{"formula": "mono-Cl-terminated Si(100)-(2×1) (one Cl bonded to each dimer atom)", "case": "etch step (*Si)2GeCl2 → the surface without it + GeCl2(g) (GeCl2 leaving; once the site has reacted with 1 Cl2; Ge in place of the reacting Si atom), 1.18 nm^2 surface supercell", "xc": "transition-state theory on r²SCAN+rVV10", "remark": "this method missed its lab check on barriers; includes the strain of a crowded layer", "log10 of the rate constant of crossing the barrier in s⁻¹ (25 °C)": -5.4, "log10 of the rate constant of crossing the barrier in s⁻¹ (250 °C)": 2.6, "log10 of the rate constant of crossing the barrier in s⁻¹ (600 °C)": 6.8}
{"formula": "silanol-terminated SiO2(101) in the α-cristobalite structure, αOH = 4.9 OH/nm² (single silanols only)", "case": "reaction O-SiMe2(NMe2)* + MeOH → O-SiMe2(OMe)* + HNMe2 (co-reactant's ligand exchange; following O-H* + SiMe2(NMe2)2 → O-SiMe2(NMe2)* + HNMe2; the grafted Si is bonded to one O of the surface), periodic surface cell, 1.63 nm²", "xc": "transition-state theory on ωB97M-V//r²SCAN+rVV10 with a CCSD(T) cluster correction", "remark": "r2SCAN+rVV10 missed its lab check on barriers; a higher saddle may lie on the way", "log10 of the rate constant of crossing the barrier in s⁻¹ (from the adsorbed state, 100 °C)": -2.8, "log10 of the rate constant of crossing the barrier in s⁻¹ (from the adsorbed state, 200 °C)": 0.5, "log10 of the rate constant of crossing the barrier in s⁻¹ (from the adsorbed state, 300 °C)": 2.6, "log10 of the rate constant of crossing the barrier in s⁻¹ (from the adsorbed state, 400 °C)": 4.1}